Compound & System & Method & Remark & Isotropic part of the ⁵¹V A tensor [MHz] & Axial anisotropy (A$_{∥}$ − A$_{iso}$)/2 of the ⁵¹V hyperfine tensor [MHz] \\
\hline
4H-silicon carbide & pair made of S incorporated on the C sublattice and vanadium incorporated on the Si sublattice, 4H polytype, charge +1, spin 1, on the quasi-cubic site of C and the quasi-cubic site of Si, about C3v symmetry, nucleus: V with 4 C at 1.98 to 2.48 Å and 1 S at 2.31 Å, part of the defect and with the most spin & DFT-HSE06 & transition-metal guests' couplings missed their lab check; the orbital term is left out, and may be large & -94.5 & 41.4 \\